Calculated properties

- Pd2AuBi (Fm-3m): PBEsol near-Fermi-level density of states (DOS, window half-width ≈ 0.4 eV) 0.370 states/eV per atom
- intermetallic VRh (P4/mmm): optB88-vdW near-Fermi-level density of states (DOS, window half-width ≈ 0.4 eV) 1.107 states/eV per atom
- intermetallic Mg₂WPd₉ (P4/mmm), neutral palladium on the tungsten site, 48 atoms per supercell: HSE06 near-Fermi-level density of states (DOS, window half-width ≈ 0.4 eV) 0.527 states/eV per atom
- hafnium zirconium nitride (Hf₃ZrN₄) (P6₃/mmc), bismuth on the hafnium site (site 1 of 2), doped with 16.7% bismuth: OFR2 near-Fermi-level density of states (DOS, window half-width ≈ 0.4 eV) 0.211 states/eV per atom
- strontium lanthanum cobalt hydride (SrLaCoH₆) (F4̄3m), neutral interstitial lanthanum, 36 atoms per supercell: HSE06 near-Fermi-level density of states (DOS, window half-width ≈ 0.4 eV) 0.051 states/eV per atom, spin polarisation near the Fermi level 88.40 %, maximum local spin moment 1.528 Bohr magnetons
- intermetallic AgInSn (F4̄3m): MS-PBEl (remark: doubtful) near-Fermi-level density of states (DOS, window half-width ≈ 0.4 eV) 0.326 states/eV per atom
- intermetallic Ag₂CuAl (P2/m): HSE03 near-Fermi-level density of states (DOS, window half-width ≈ 0.4 eV) 0.245 states/eV per atom
- intermetallic Co₅Ni₂Al₇ (P1̄), neutral aluminum on the cobalt site (site 1 of 3), 28 atoms per supercell: r2SCAN near-Fermi-level density of states (DOS, window half-width ≈ 0.4 eV) 0.310 states/eV per atom, spin polarisation near the Fermi level 18.70 %, total spin magnetic moment of the cell 6.318 Bohr magnetons, maximum local spin moment 0.889 Bohr magnetons
- TiAl3-type Pd₃In (I4/mmm), titanium on the palladium site (site 2 of 2), 1/24 substitution: r2SCAN near-Fermi-level density of states (DOS, window half-width ≈ 0.4 eV) 0.440 states/eV per atom
- intermetallic NiCu₃ (P4/mmm): r2SCAN near-Fermi-level density of states (DOS, window half-width ≈ 0.4 eV) 0.703 states/eV per atom
- intermetallic Mg₃Gd (Fm3̄m), neutral magnesium on the gadolinium site, 32 atoms per supercell: r2SCAN (remark: not the ground state) near-Fermi-level density of states (DOS, window half-width ≈ 0.4 eV) 0.460 states/eV per atom, spin polarisation near the Fermi level -3.46 %, total spin magnetic moment of the cell 52.71 Bohr magnetons, maximum local spin moment 7.331 Bohr magnetons
- Zr₃AlC₂ MAX phase, oxygen on the carbon site, 1/12 substitution: PBEsol near-Fermi-level density of states (DOS, window half-width ≈ 0.4 eV) 0.312 states/eV per atom
- delta-Pd2Al3 (P-3m1), Ge substituting for Pd, 5.56% Ge: r2SCAN near-Fermi-level density of states (DOS, window half-width ≈ 0.4 eV) 0.203 states/eV per atom
- intermetallic La₃Ag₅Zn₆ (C2/m), neutral zinc vacancy (6-fold site), 28 atoms per supercell: PBEsol near-Fermi-level density of states (DOS, window half-width ≈ 0.4 eV) 0.611 states/eV per atom
- intermetallic Mg₅Ni (P6̄2m), cobalt on the nickel site, 1/6 substitution: r2SCAN near-Fermi-level density of states (DOS, window half-width ≈ 0.4 eV) 0.451 states/eV per atom, spin polarisation near the Fermi level -10.73 %, maximum local spin moment 1.826 Bohr magnetons
- CaPd12 (P6/mmm), Cd substituting for Pd (15-fold site), 2.78% Cd: r²SCAN+SOC near-Fermi-level density of states (DOS, window half-width ≈ 0.4 eV) 1.235 states/eV per atom
- intermetallic LaPdAgSn₂ (P4/nmm), neutral tin vacancy (4-fold site), 30 atoms per supercell: HSE06 near-Fermi-level density of states (DOS, window half-width ≈ 0.4 eV) 0.377 states/eV per atom
- intermetallic MnFe₄Pt₃Ni₂ (C2/m), cobalt on the nickel site, 1/6 substitution: r2SCAN (remark: doubtful: the cells may differ in a second way, such as a distortion that only some of them made, so their differences needn't come from the stated change) near-Fermi-level density of states (DOS, window half-width ≈ 0.4 eV) 0.530 states/eV per atom, spin polarisation near the Fermi level -53.91 %, total spin magnetic moment of the cell 58.03 Bohr magnetons, maximum local spin moment 3.838 Bohr magnetons
- intermetallic SrCa₄Ag₂ (P2₁/m), neutral silver vacancy (next to 6 Ca and 3 Sr), 28 atoms per supercell: HSEsol near-Fermi-level density of states (DOS, window half-width ≈ 0.4 eV) 0.718 states/eV per atom
- intermetallic V₃Cu₂ (I4/mmm), nickel on the copper site, 1/10 substitution: HSE06 near-Fermi-level density of states (DOS, window half-width ≈ 0.4 eV) 0.524 states/eV per atom
- ZrSn₃S₅BrTe₂ (Cm), two dopants in close proximity: r2SCAN near-Fermi-level density of states (DOS, window half-width ≈ 0.4 eV) 0.245 states/eV per atom
- B1 zirconium(III) nitride: optB88-vdW near-Fermi-level density of states (DOS, window half-width ≈ 0.4 eV) 0.340 states/eV per atom
- scandium titanium vanadium oxide (ScTi₂VO₆) (R3), neutral titanium vacancy (site 1 of 2), 40 atoms per supercell: r2SCAN near-Fermi-level density of states (DOS, window half-width ≈ 0.4 eV) 0.218 states/eV per atom, spin polarisation near the Fermi level 50.21 %, total spin magnetic moment of the cell 12 Bohr magnetons, maximum local spin moment 2.095 Bohr magnetons
- intermetallic Nb₄Ru (C2/m): HSE06 near-Fermi-level density of states (DOS, window half-width ≈ 0.4 eV) 0.543 states/eV per atom
- hafnium indium nitride (Hf₂InN) (R3̄m), phosphorus on the nitrogen site, 1/7 substitution: HSE06 near-Fermi-level density of states (DOS, window half-width ≈ 0.4 eV) 0.311 states/eV per atom
- zirconium gold boride (Zr₂AuB₂) (Cmmm), hafnium on the zirconium site, 1/12 substitution: HISS near-Fermi-level density of states (DOS, window half-width ≈ 0.4 eV) 0.350 states/eV per atom
- AuAgSb (F-43m), neutral C interstitial, 24-atom cell: r²SCAN+SOC near-Fermi-level density of states (DOS, window half-width ≈ 0.4 eV) 0.349 states/eV per atom
- intermetallic In₂Au₂Sn (P3̄m1), lithium on the gold site, 1/12 substitution: r2SCAN near-Fermi-level density of states (DOS, window half-width ≈ 0.4 eV) 0.364 states/eV per atom
- intermetallic YPd₄Al₃ (R3̄m), neutral aluminum vacancy (7-fold site), 32 atoms per supercell: PBEsol near-Fermi-level density of states (DOS, window half-width ≈ 0.4 eV) 0.447 states/eV per atom
- intermetallic TiIr₇ (Fm3̄m): PBEsol near-Fermi-level density of states (DOS, window half-width ≈ 0.4 eV) 0.755 states/eV per atom
- Ta6TiC7 (R-3m), Mo substituting for Ta (site 3 of 3), 16.7% Mo: HSEsol near-Fermi-level density of states (DOS, window half-width ≈ 0.4 eV) 0.273 states/eV per atom
- Hf₄Zr₄C₇N (Cm), neutral hafnium vacancy (site 3 of 4), 48 atoms per supercell: BEEF-vdW near-Fermi-level density of states (DOS, window half-width ≈ 0.4 eV) 0.282 states/eV per atom